At the WC level, monoclinic CaPb2O5 in C2/c (remark: doubtful: it includes the strain energy of another functional's geometry) shows a formation energy of -1.37 eV/atom.
At the r²SCAN level, CdGa4Se7 in C2/c shows a formation energy of -0.64 eV/atom.
According to r2SCAN+SOC, tetragonal Au6InAl in P4/mmm has a formation energy of -0.15 eV/atom.
According to SOGGA, SrCuF4 in I41/a (remark: doubtful: it includes the strain energy of another functional's geometry) has a formation energy of -2.62 eV/atom.
According to PET-OMat-S (machine-learned potential), trigonal FeCo9Pt2 in P3m1 has a formation energy of 0.02 eV/atom.
At the HSE06 level, cubic IrSb2 in Fm-3m (remark: doubtful: it includes the strain energy of another functional's geometry) shows a formation energy of -0.26 eV/atom.
At the HSE06 level, monoclinic LiCd2GaSe3S in Cc shows a formation energy of -0.87 eV/atom.
At the AM05 level, tetragonal Ta3Nb3In2 in I4mm (remark: doubtful: it includes the strain energy of another functional's geometry) shows a formation energy of -0.01 eV/atom.